| formula | symmetry | case | functional | result |
|---|---|---|---|---|
| AlAuSc2 | No. 123 | on the lattice of Sc2AuIn | DFT-PBEsol | electronic DOS in a window of about ±0.2 eV centered on the Fermi energy 0.688 states/eV per atom; average vF 3.523 10⁵ m/s |
| CdHg5SSe5 | No. 156 | - | DFT-PBEsol | elastic stiffness c44 12.02 GPa; Poisson's ratio νH in the Hill approximation 0.377; longitudinal sound speed in the polycrystalline material 3.071 km/s; transverse wave speed cT in a polycrystalline solid 1.363 km/s; θD from elastic constants 150.2 K |